First-principles data

formula; space group; theory; vt (polycrystal) [km s⁻¹]; Debye characteristic temperature from elastic data [K]
orthorhombic Cd3ZnTe2Se2; Amm2, no. 38; Stillinger-Weber (force field); 2.091; 225.2